With RPBE//rev-vdW-DF2, we obtain for CH3C(CH3)NC(CH3)N adsorbed on the mixed aluminum/nickel-terminated (110) face of NiAl already carrying 12.8 aluminum adatoms per square nanometer (slab area 0.94 × 10⁻¹⁴ cm² per cell) (remark: the same calculation in rev-vdW-DF2 missed its lab check on clean surfaces) a formation energy taking CH4(g), NH3(g) and H2(g) as reference states of 6.01 eV and an E_ads − E_ads(clean surface), positive if weaker of -0.75 eV.
Calculations on S on O's site near the interface of amorphous HfO2 on monolayer MoS2 (1.2 Å into the amorphous HfO2 from interface 1, at a site bonded to 3 Hf, Fermi level at the VBM of monolayer MoS2, against orthorhombic S8 and O2 molecules) with HSE06+D3(BJ) (remark: one site in one model; not checked against measurements) yield a defect formation energy E_f for q = 0 of 2.42 eV.
Calculations on acac adsorbed on Ir(100) (acac: acetylacetonate) with optB88-vdW//rev-vdW-DF2 (remark: the same calculation in rev-vdW-DF2 missed its lab check) yield a formation energy taking CH4(g), H2O(g) and H2(g) as reference states of 3.51 eV.
Calculations on the SiI/HfSi(210) adsorption system (Si-terminated surface, crystal axes chosen so that b < c < a) with optB88-vdW//rev-vdW-DF2 (remark: the same calculation in rev-vdW-DF2 missed its lab check; some starts fell apart, so it may be short-lived) yield a formation energy taking SiH4(g), HI(g) and H2(g) as reference states of -1.52 eV.
With HISS, we obtain for interstitial H atom in the vicinity of the a-La2O3/a-SiO2 interface (d = 3.5 Å from interface 2 into a-SiO2, bonding: 1 O (q = +1), 1 Si (q = -1), E_F = VBM of a-La2O3, reference: molecular H2) (remark: one site in one model; not converged with the cell's size; its depth differs with its charge; not checked against measurements) a defect formation energy E_f for q = +1 of -3.44 eV and a defect formation energy E_f for q = -1 of 3.86 eV.
Calculations on Hf(HCl)(NH2)Cl adsorbed on Hf/N-terminated HfN(100) with optB88-vdW//rev-vdW-DF2 (remark: the same calculation in rev-vdW-DF2 missed its lab check; some starts fell apart, so it may be short-lived) yield a formation energy relative to Hf(s), HCl(g), NH3(g) and H2(g) of -4.03 eV.
Calculations on interstitial H near the interface of nitrided SiO2 on 4H-SiC(11-20) (3.7 Å into the 4H-SiC from interface 1, bonded to 1 C + 1 Si at charge +1, bonded to 3 Si at charge -1, Fermi level at the VBM of 4H-SiC, against H2 molecules) with DFT-HSE06 (remark: one site in one model; not checked against measurements) yield a defect formation energy E_f for q = +1 of 0.50 eV, a defect formation energy E_f for q = 0 of 2.98 eV and a defect formation energy E_f for q = -1 of 4.24 eV.
With rev-vdW-DF2, we obtain for CH3CH2CH2CH on Al-terminated Ni2Al3(10-11) (remark: this method missed its lab check) a formation energy referenced to gas-phase CH4 and H2 of 2.03 eV.
Calculations on COOH on N(CH3)2-precovered Mo(321) (3.6 N(CH3)2/nm²) (slab area 1.11 × 10⁻¹⁴ cm² per cell) with r2SCAN+rVV10//rev-vdW-DF2 (remark: the same calculation in rev-vdW-DF2 missed its lab check on clean surfaces) yield a formation energy taking H2O(g), CH4(g) and H2(g) as reference states of 0.47 eV and an E_ads − E_ads(clean surface), positive if weaker of 0.05 eV.
With r2SCAN+rVV10//rev-vdW-DF2, we obtain for CHCHCC adsorbed on the Al/Ru-terminated RuAl(110) surface (remark: the same calculation in rev-vdW-DF2 missed its lab check; the slab's lower magnetic state isn't used) a formation energy referenced to gas-phase CH4 and H2 of 4.90 eV.
With RPBE//rev-vdW-DF2, we obtain for HCO on C2H5-precovered Ru(10-15) (5.9 C2H5/nm²) (slab area 1.35 × 10⁻¹⁴ cm² per cell) (remark: the same calculation in rev-vdW-DF2 missed its lab check on clean surfaces; the layer rearranges into a higher form than its reference, and a lower one may exist; the layer has a lower arrangement that the search missed; the search may have missed a lower arrangement of the layer) a formation energy taking CH4(g), H2O(g) and H2(g) as reference states of 2.35 eV and an E_ads − E_ads(clean surface), positive if weaker of 0.83 eV.
Calculations on SiH3 adsorbed on Pt(111) with optB88-vdW//rev-vdW-DF2 (remark: the same calculation in rev-vdW-DF2 missed its lab check) yield a formation energy referenced to gas-phase SiH4 and H2 of -1.26 eV.
Calculations on substitutional hafnium (Hf_Zn) near the interface in an amorphous HfO2-on-InGaZn4O7 stack, both layers amorphous (a-HfO2, 0.2 Å from interface 1, 4-fold O-coordinated site, E_F = VBM of a-InGaZn4O7, μ referenced to hcp Hf and hcp Zn) with HISS (remark: one site in one model; a hybrid's energy for a metal is a doubtful reference; not checked against measurements) yield a defect formation energy E_f for q = +2 of -11.46 eV.
With r2SCAN+rVV10//rev-vdW-DF2, we obtain for Ta(CH2)(CH3) adsorbed on N-terminated ε-TaN(10-11) (remark: the same calculation in rev-vdW-DF2 missed its lab check; some starts fell apart, so it may be short-lived) a formation energy with Ta(s), CH4(g) and H2(g) as reference states of 0.66 eV.
With RPBE//rev-vdW-DF2, we obtain for COOH(ads) on Rh(211) (1.7 CH3C5H4/nm² preadsorbed) (slab area 1.78 × 10⁻¹⁴ cm² per cell) (remark: the same calculation in rev-vdW-DF2 missed its lab check on clean surfaces; the layer has a lower arrangement that the search missed) a formation energy taking H2O(g), CH4(g) and H2(g) as reference states of 1.48 eV.
Calculations on atomic Cu adsorbed on Al-terminated θ-CuAl2(001) precovered with 6.2 C2H5 per nm² (slab area 1.46 × 10⁻¹⁴ cm² per cell) with r2SCAN+rVV10//rev-vdW-DF2 (remark: the same calculation in rev-vdW-DF2 missed its lab check on clean surfaces; the surface itself rearranges; the layer rearranges into a lower form than its reference; an adsorbed atom has sunk below the surface) yield an E_f vs. bulk Cu of -0.20 eV and an E_ads − E_ads(clean surface), positive if weaker of -0.59 eV.